DFT results

r²SCAN+rVV10 run on PuTlGeS₄ in P1̄, no. 2 finished: valence band effective density of states N_v at 300 K = 7e+20 per cm³, separation of the two highest valence bands in the VBM spin channel = 0.05 eV, energy separation between the spin-up and spin-down valence-band maxima = 0.96 eV
r²SCAN+rVV10 run on C₆H₁₂CuN₂O₈ in Fdd2, no. 43 finished: valence band effective density of states N_v at 300 K = 1.9e+20 per cm³, separation of the two highest valence bands in the VBM spin channel = 0.05 eV, energy separation between the spin-up and spin-down valence-band maxima = 0.22 eV